Q: What does PBEsol on rescaled r2SCAN geometries give for (110) cleavage of cubic SrF2 [Fm-3m, No. 225] (CaF2 prototype, layer spacing at the cut 2.05 Å, each side ending in a mixed Sr/F plane) (remark: not checked against measurements)?
A: The relaxed work of separation W_sep in the 1×1 surface cell (both surfaces combined) is 1.162 J/m2, the rigid decohesion energy (sum over both surfaces, no relaxation) is 1.347 J/m2 and the maximum traction under rigid separation (estimated at the r2SCAN peak-traction opening) is 9.33 GPa.